Simulation summary

With r2SCAN+rVV10, we obtain for iPrOH adsorbed on diamond(100)-(2×1), with one H on each dimer atom (coverage 0.99 × 10¹⁴ cm⁻², molecular state) a shortest adsorbate-surface O(ads)···H(surf) contact (non-bonded) of 2.58 Å.

Calculations on Hf(MeCp)2Me(OMe) adsorbed on amorphous SiO2 with 4.1 Si-CH3 per nm² (coverage 0.69 per nm², intact) with r2SCAN+rVV10 (remark: one small patch, and a learned potential made the glass) yield a shortest adsorbate-surface O(ads)···H(surf) contact (non-bonded) of 2.35 Å, a largest Hf-C bond length change, adsorbed minus free molecule of -0.043 Å and a largest Hf-O bond length change, adsorbed minus free molecule of 0.017 Å.

With r2SCAN+rVV10, we obtain for SiPh(OMe)3 adsorbed on TiN(111), with a full layer of NH in the places of the next N (coverage 0.68 × 10¹⁴ cm⁻², molecular state) (remark: an idealized termination) a shortest adsorbate-surface O(ads)···H(surf) contact (non-bonded) of 2.33 Å and a largest Si-O bond length change, adsorbed minus free molecule of 0.011 Å.

Calculations on O2 adsorbed on β-Si3N4(0001) with 6.0 F and 6.0 NH per nm² (coverage 0.67 per nm², intact) with r2SCAN+rVV10 yield a shortest adsorbate-surface O(ads)···H(surf) contact (non-bonded) of 2.50 Å and a largest change in O–O bond distance upon adsorption of 0.000 Å.